DFT results

At the GGA-PBEsol level, KSbS<sub>2</sub> (#15) shows an average distance between K and its 6 nearest neighbours of 3.180 Å.